DFT results

Task: estimate the r2SCAN, from the optical spectrum result for Mg4BaP [Cmcm].
Answer: conduction-electron plasma energy 3.72 eV

Task: estimate the r2SCAN+rVV10, from the optical spectrum result for MgLi3F2 [R-3m].
Answer: conduction-electron plasma energy 2.81 eV

Task: estimate the r2SCAN, from the optical spectrum result for SnCu4Zr [F-43m].
Answer: conduction-electron plasma energy 3.88 eV

Task: estimate the r2SCAN, from the optical spectrum result for LiPd2Sn [Fm-3m].
Answer: conduction-electron plasma energy 7.63 eV